We ran DFT-r2SCAN on SrPd2Sn2 in C2/m and found that its real part of the dielectric function at 633 nm is -5.2 and its imaginary part of the dielectric function at 633 nm is 14.